r2SCAN gives the Mo Σ27(552) GB with S segregated to interstitial position 1 a segregation energy per defect of -2.67 eV, an interfacial energy of the grain boundary of 1.09 J/m², a grain boundary excess volume of 0.569 Å and a specific resistance AR of 0.8618 fΩ m².
PET-MAD (a learned potential, grain ang: 16, relaxed ang: 12) gives the C-doped Cu Σ19(116) grain boundary (interstitial site 2 + large-volume substitutional site) with a vacancy at the small-volume site a segregation energy per defect of -1.15 eV, an interfacial energy of the grain boundary of -0.138 J/m² and a grain boundary excess volume of 0.555 Å.